DFT results

Within GGA-PBEsol, a neutral missing Ca atom (site 1 of 3) in Ca5MgS6 (space group C2/m, no. 12) (36-atom supercell, referenced to the pure elements) is found to have a formation energy E_f of 7.3 eV.
Within r2SCAN+rVV10, neutral Mg on the Sb site (5-fold site) in MgLa2Ni4Sb3 (space group P-4m2, no. 115) (30-atom supercell, referenced to the pure elements) is found to have a formation energy E_f of 2.4 eV.
Neutral C on the S site in Hf8C3N3S2 (space group P-3m1, no. 164) (48-atom supercell, referenced to the pure elements) was studied in r2SCAN+D3(BJ) (remark: doubtful), where its formation energy E_f equals 2.1 eV.
Neutral Si on the Cr site in LaCr2Si2C (space group P4/mmm, no. 123) (24-atom supercell, referenced to the pure elements) was studied in GGA-PBEsol, where its formation energy E_f equals 1.7 eV.
Within GGA-PBEsol, a neutral O interstitial in ScAl5N6 (space group P31m, no. 157) (36-atom supercell, referenced to the pure elements) is found to have a formation energy E_f of 0.7 eV.
A neutral missing Zr atom (site 2 of 5) in HfZr12Al3 (space group P4/mmm, no. 123) (32-atom supercell, referenced to the pure elements) was studied in WC (remark: doubtful: it includes the strain energy of another functional's geometry), where its formation energy E_f equals 2.2 eV.
Within AM05, a neutral missing Se atom (next to 3 Cd and 1 Mg) in Mg2Cd4S3Se3 (space group P3m1, no. 156) (48-atom supercell, referenced to the pure elements) (remark: doubtful: it includes the strain energy of another functional's geometry) is found to have a formation energy E_f of 3.1 eV.
Within r²SCAN, neutral Ge on the Al site in La3RhAl3Ge2 (space group P31m, no. 157) (27-atom supercell, referenced to the pure elements) is found to have a formation energy E_f of 0.2 eV.
Within HSE, a neutral missing Nb atom in LuSi2NbO8 (space group I-4, no. 82) (48-atom supercell, referenced to the pure elements) (remark: doubtful: it includes the strain energy of another functional's geometry) is found to have a formation energy E_f of 18.7 eV.
Within HSE, a neutral missing Sn atom (7-fold site) in Co3Sn7 (space group Im-3m, no. 229) (supercell of 40 atoms, under cobalt-rich conditions) (remark: doubtful: it includes the strain energy of another functional's geometry) is found to have a formation energy E_f of 0.1 eV.
A neutral O vacancy in Sr6Sn2O (space group P21/c) (36-atom cell, from the pure elements) was studied in r²SCAN, where its formation energy E_f equals 6.5 eV.
Within r2SCAN+rVV10, a neutral missing Ta atom (site 1 of 2) in Ta2MoSe4Te2 (space group P3m1, no. 156) (36-atom supercell, referenced to the pure elements) (remark: doubtful: the cells may differ in a second way, such as a distortion that only some of them made, so their differences needn't come from the stated change) is found to have a formation energy E_f of 4.2 eV.
Neutral Ga on the Ge site (site 2 of 3) in La2Zn3GaGe4 (space group P-4m2, no. 115) (30-atom supercell, referenced to the pure elements) was studied in r²SCAN, where its formation energy E_f equals -0.3 eV.
A neutral Cu interstitial in Ba2ZrGeO6 (space group Fm-3m) (40-atom cell, from the pure elements) was studied in GGA-PBEsol, where its formation energy E_f equals 6.7 eV.
A neutral missing Au atom (next to 3 Au) in Sr2Au3Ga (space group Pmm2, no. 25) (24-atom supercell, referenced to the pure elements) was studied in PET-OMAD-S (machine-learned potential), where its formation energy E_f equals 1.1 eV.
A neutral Pd vacancy (next to 10 Ag and 2 Pd) in Pd3Ag5 (space group Cmmm) (32-atom cell, Ag-rich) was studied in PET-MAD-S 1.6 (machine-learned potential), where its formation energy E_f equals 0.8 eV.
A neutral Nb vacancy (site 2 of 5) in Nb14WFe (space group P4/mmm) (32-atom cell, from the pure elements) was studied in vdW-DF3-opt1 (remark: doubtful: it includes the strain energy of another functional's geometry), where its formation energy E_f equals 2.4 eV.
The neutral vacancy in hcp barium (36-atom supercell, referenced to the pure elements) was studied in r²SCAN, where its formation energy E_f equals 1.1 eV.
The neutral Cd self-interstitial in CdZn3S3Te (space group Cm, no. 8) (32-atom supercell, referenced to the pure elements) was studied in r²SCAN, where its formation energy E_f equals 2.7 eV.
Within MACE-MPA-0 (machine-learned potential), the neutral Ba self-interstitial in BaRhPd2Ga4 (space group R-3m, no. 166) (32-atom supercell, referenced to the pure elements) is found to have a formation energy E_f of 3.4 eV.
A neutral Li vacancy in Li6PO5Cl (space group F-43m) (52-atom cell, from the pure elements) was studied in r²SCAN, where its formation energy E_f equals 4.7 eV.
Within HSE, a neutral missing C atom (site 4 of 4) in HfTa5C6 (space group P4/mmm, no. 123) (48-atom supercell, referenced to the pure elements) (remark: doubtful: it includes the strain energy of another functional's geometry) is found to have a formation energy E_f of 0.7 eV.
Within MACE-MPA-0 (machine-learned potential), neutral Fe on the Pt site (next to 11 Fe and 1 Mn) in MnFe8Pt2Pd (space group Pm, no. 6) (24-atom supercell, referenced to the pure elements) (remark: not the ground state) is found to have a formation energy E_f of 1.0 eV.
A neutral C vacancy in SnGe14C (space group P3m1) (64-atom cell, from the pure elements) was studied in PET-MAD-S 1.6 (machine-learned potential), where its formation energy E_f equals -2.3 eV.